DFT results

When La3Re2O9 (P-1) is calculated with r2SCAN+SOC, the valence spin splitting is 0.00 meV, the valence spin splitting coefficient α is 0.00 eV Å, the conduction spin splitting is 0.00 meV and the conduction spin splitting coefficient α is 0.00 eV Å.
When Na3SiO3(OH)·H2O (P21/c) is calculated with r2SCAN+SOC, the valence spin splitting is 0.00 meV, the valence spin splitting coefficient α is 0.00 eV Å, the conduction spin splitting is 0.00 meV and the conduction spin splitting coefficient α is 0.00 eV Å.